First-principles data

Compound & System & Functional & Remark & per-cell gain in infrared absorption intensity, given as that of one equally tall line [km/mol] \\
\hline
(0001)-oriented β-Si3N4 with 6.0 NH2 and 6.0 NH surface species per nm² & gain peak (mostly the antisymmetric N-H stretch of weakly hydrogen-bonded NH2 bonded to Hf and Si) in the infrared difference spectrum (after less before, reacting groups only, field normal to the surface, 20 cm-1 line width) of the step N-H* + N-Hf(NH2)3* → (N)2Hf(NH2)2* + NH3 (earlier: HfCl4 binds at N-H and loses Cl as HCl, then NH3 replaces the grafted group's Cl with NH2, releasing HCl (three times)), 1.5 nm² cell & r2SCAN+rVV10 & not checked against measurements; the product may have lower forms & 10 \\
clean, adatom-reconstructed silicon(111)-2×2 surface & gain peak (mostly the symmetric Si-H stretch of SiH3 bonded to Si) in the infrared difference spectrum (after less before, reacting groups only, field normal to the surface, 20 cm-1 line width) of the step SiH4(g) → SiH3* + H* (at an adatom and the nearest rest atom (bare Si and bare Si)), 1.5 nm² cell & r2SCAN+rVV10 & not checked against measurements; the product may have lower forms & 19 \\
bare GaN(10-10) & gain peak (mostly the symmetric C-H stretch of CH3 bonded to N; the higher in wavenumber of 2 such) in the infrared difference spectrum (after less before, reacting groups only, field normal to the surface, 20 cm-1 line width) of the step Hf(NMe2)4 → Hf(NMe2)3* + NMe2*, 1.0 nm² cell & r2SCAN+rVV10 & not checked against measurements; the product may have lower forms & 50 \\
bare Ru(0001) & gain peak (mostly the antisymmetric deformation of CH3 bonded to C; the lower in wavenumber of 2 such) in the infrared difference spectrum (after less before, reacting groups only, field normal to the surface, 20 cm-1 line width) of the step Cu(acac)2 → Cu(acac)* + acac*, 1.0 nm² cell & r2SCAN+rVV10 & not checked against measurements; the product may have lower forms & 19 \\
α-cristobalite SiO2(101) with 4.9 single silanols per nm² & gain peak (mostly the symmetric C-H stretch of CH3 bonded to N) in the infrared difference spectrum (after less before, reacting groups only, field normal to the surface, 20 cm-1 line width) of the step Hf-O-H* + Zr(NMe2)4 → Hf-O-Zr(NMe2)3* + HNMe2 (earlier: HfCl4 binds at O-H and loses Cl as HCl, then H2O replaces the grafted group's Cl with OH, releasing HCl (three times)), 1.6 nm² cell & r2SCAN+rVV10 & not checked against measurements; the product may have lower forms & 170 \\
bare InAs(110) & gain peak (mostly the antisymmetric N-C stretch of CH3 bonded to N) in the infrared difference spectrum (after less before, reacting groups only, field normal to the surface, 20 cm-1 line width) of the step SiMe3(NMe2) → SiMe3* + NMe2*, 1.6 nm² cell & r2SCAN+rVV10 & not checked against measurements; the product may have lower forms & 1.3 \\
aminated monoclinic HfO2(001) with 3.8 bridging NH2 and 3.8 bridging OH per nm² & gain peak (mostly the N-H stretch of weakly hydrogen-bonded NH bonded to two Hf and Si) in the infrared difference spectrum (after less before, reacting groups only, field normal to the surface, 20 cm-1 line width) of the step N-H* + SiMe3(NMe2) → N-SiMe3* + HNMe2, 1.1 nm² cell & r2SCAN+rVV10 & not checked against measurements; the product may have lower forms & 3.2 \\